CuS2C2O6F6 (#2), -0.5% uniaxial strain along [010]; PBEsol+DMFT; largest lasting moment of a d shell in the paramagnet 0.953 μB; largest instantaneous moment of a d shell 0.982 μB